r2SCAN+rVV10 run on hexagonal carbon(0001) on a distrontium silicide (001) substrate (remark: this method failed a lab check: work of separation) finished: work of separation = 0.578 J/m²
r2SCAN+rVV10 run on R-3m Y2C(0001) on P-3m1 PtSe2(0001) finished: work of separation = 2.88 J/m², shortest distance across = 2.92 Å, contact potential = -1.07 eV
r2SCAN+rVV10 with HSE06 band edges run on P4/mmm K2PtCl4(100) on P-3m1 La2O3(0001) finished: valence offset (film less substrate) = 0.560 eV, conduction offset (film less substrate) = -1.64 eV
r2SCAN+rVV10 run on yttrium indium oxide (11-20) on a hexagonal molybdenum ditelluride (0001) substrate finished: work of separation = 0.439 J/m², shortest distance across = 2.97 Å, interface dipole = 0.506 eV
r2SCAN+rVV10 run on ScNiSb(110) on a BiAlO3(11-20) substrate finished: shortest distance across = 2.00 Å
r2SCAN+rVV10 with HSE06 band edges run on tantalum carbide (100)/strontium peroxide (001) stack (remark: this method failed a lab check: a barrier's change between two metals on one substrate) finished: electron barrier = 3.10 eV, hole barrier = 1.60 eV
r2SCAN+rVV10 with HSE06 band edges run on film of magnesium oxide (100) on BaHfN2(001) finished: valence offset (film less substrate) = -1.84 eV, conduction offset (film less substrate) = 2.71 eV
r2SCAN+rVV10 with HSE06 band edges run on vanadium(110)/barium zirconate (110) stack, fit 2 (remark: this method failed a lab check: a barrier's change between two metals on one substrate) finished: electron barrier = 0.415 eV, hole barrier = 4.26 eV
r2SCAN+rVV10 with HSE06 band edges run on film of sodium bromide (100) on Sr3Sn2O7(100) finished: valence offset (film less substrate) = 0.104 eV, conduction offset (film less substrate) = 1.31 eV
r2SCAN+rVV10 run on zirconium monotelluride (11-20) on a titanium(0001) substrate finished: work of separation = 2.83 J/m², shortest distance across = 2.67 Å, contact potential = -1.00 eV
r2SCAN+rVV10 run on actinium(100) on a MgBe2N2(10-11) substrate finished: shortest distance across = 3.18 Å, interface dipole = 0.511 eV
r2SCAN+rVV10 run on P63/m Ti3Se4(10-10) on F-43m TiPtGe(110) finished: shortest distance across = 2.52 Å, interface dipole = -0.545 eV
DFT-r2SCAN run on lead on an a-ZrO2 substrate (remark: a learned potential made the glass) finished: work function of the parted electrode = 3.85 eV, unrelaxed work of separation = 0.194 J/m²
r2SCAN+rVV10 with HSE06 band edges run on film of titanium dioxide (110) [P42/mnm] on copper indium diselenide (101) finished: valence offset (film less substrate) = -2.49 eV, conduction offset (film less substrate) = 0.147 eV
DFT-r2SCAN run on Bi in Ag at 700 K finished: free energy of segregation to grain boundaries = -0.314 eV, segregation energy at the deepest site = -0.623 eV, volume added per dissolved atom = 12.8 Å³
r2SCAN+rVV10 run on LaMg(100) on a trinickel phosphide (110) substrate finished: work of separation = 2.80 J/m², shortest distance across = 2.58 Å, contact potential = -2.36 eV
DFT-r2SCAN run on Y2CuAl3 [R-3m] finished: density = 4.63 g/cm³, energy above competing phases = 25 meV/atom, cohesive energy = 4.33 eV/atom, states at Fermi level = 0.59 per eV per atom
r2SCAN+rVV10 run on sodium iodide (100) on a barium iodide (001) substrate finished: work of separation = 0.293 J/m², shortest distance across = 3.14 Å, interface dipole = -0.0563 eV
r2SCAN+rVV10 run on AlTi4N3(0001) on a lanthanum oxytelluride (101) substrate finished: shortest distance across = 2.06 Å, interface dipole = 3.85 eV
r2SCAN+rVV10 run on xenon tetrafluoride (10-2) on a lanthanum scandate (001) substrate, fit 2 finished: work of separation = 2.04 J/m², shortest distance across = 1.95 Å, interface dipole = 2.23 eV
r2SCAN+rVV10 with HSE06 band edges run on Fm-3m CaF2(111) on R-3m AgScO2(0001) finished: valence offset (film less substrate) = -5.86 eV, conduction offset (film less substrate) = 0.114 eV
DFT-r2SCAN run on NiTe2V [P-3m1, No. 164] finished: shear modulus = 30 GPa, Young's modulus = 77 GPa
r2SCAN+rVV10 with HSE06 band edges run on film of trigonal silicon nitride (10-10) on thallium bismuth sulfide (01-12) finished: valence offset (film less substrate) = -1.07 eV, conduction offset (film less substrate) = 4.68 eV
r2SCAN+rVV10 run on platinum(100) on an YAg(110) substrate, fit 4 finished: work of separation = 4.58 J/m², shortest distance across = 2.59 Å, contact potential = 2.44 eV